O₃ on alpha-cristobalite SiO₂(101) bearing 4.9 surface F per nm², molecularly adsorbed at 0.61 per nm² | ωB97M-V//r2SCAN+rVV10 (remark: not checked against measurements) | E_slab+ads − E_slab − E_ads,free: -0.26 eV